Calculated properties

Within DFT (PBEsol), Br2 Cl2 Mg1 Tl2 in #139 is found to have a Debye temperature derived from elastic moduli of 146.4 K. Within r2SCAN meta-GGA, Cu2InGaSe2Te2 in C2 is found to have a Debye temperature derived from elastic moduli of 235.6 K. Bi1 Cu2 La1 O4 in #164 was studied in DFT (PBEsol), where its Debye temperature derived from elastic moduli equals 240.8 K. Within DFT (PBEsol), Ag3 Cu4 Ni1 in #10 is found to have a Debye temperature derived from elastic moduli of 314.6 K. Within DFT (PBEsol), Cd1 Mg2 Se4 Sn1 in #12 is found to have a Debye temperature derived from elastic moduli of 289.4 K. Within DFT (PBEsol), sodium manganese dioxide in #2 is found to have a Debye temperature derived from elastic moduli of 566.5 K. K1 La2 O4 Rb1 in #187 was studied in DFT (PBEsol), where its Debye temperature derived from elastic moduli equals 317.9 K. Co1 Ru5 W2 in #38 was studied in DFT (PBEsol), where its Debye temperature derived from elastic moduli equals 493.4 K. As1 Ba1 K1 in #189 was studied in r2SCAN meta-GGA, where its Debye temperature derived from elastic moduli equals 192.4 K. TiRuCu in I4mm was studied in DFT (PBEsol), where its Debye temperature derived from elastic moduli equals 395.3 K. Ni1 Sb1 V1 in #194 was studied in SevenNet-0 (machine-learned potential), where its Debye temperature derived from elastic moduli equals 248.3 K. Ni7 Pt5 in #47 was studied in MACE-MPA-0 (machine-learned potential), where its Debye temperature derived from elastic moduli equals 335.6 K. Al2 Ga2 N1 P3 in #8 was studied in GFN1-xTB (tight binding), where its Debye temperature derived from elastic moduli equals 428.0 K. Within DFT (PBEsol), 9R-zinc sulphide in #160 is found to have a Debye temperature derived from elastic moduli of 354.9 K. Measurements on ZnS (phase not stated) find a Debye temperature of 315 K. H6 La1 Rh1 in #166 was studied in DFT (PBEsol), where its Debye temperature derived from elastic moduli equals 455.3 K. Ag1 Cr1 Rh2 in #123 was studied in DFT (PBEsol), where its Debye temperature derived from elastic moduli equals 388.3 K. MgZn2Se3 in I-4m2 was studied in DFT (PBEsol), where its Debye temperature derived from elastic moduli equals 258.5 K. Ga2PN in Pmc21 was studied in PET-OMAD-S+D3(BJ) (machine-learned potential), where its Debye temperature derived from elastic moduli equals 487.9 K. Within DFT-LDA, Cs2 Hg1 K2 Sb2 in #166 is found to have a Debye temperature derived from elastic moduli of 102.8 K. Within DFT (PBEsol), sodium selenide in #63 (in the Ag2Se lattice) is found to have a Debye temperature derived from elastic moduli of 212.3 K. Within r2SCAN meta-GGA, Hf3 Ir2 Nb3 in #25 is found to have a Debye temperature derived from elastic moduli of 290.6 K. Within DFT (PBEsol), Ga4NP2As in Pm is found to have a Debye temperature derived from elastic moduli of 413.2 K. Nb11 W1 in #65 was studied in r2SCAN meta-GGA, where its Debye temperature derived from elastic moduli equals 227.1 K. Within DFT (PBEsol), Al3 Mg1 in #139 (in the VAl3 lattice) is found to have a Debye temperature derived from elastic moduli of 638.1 K.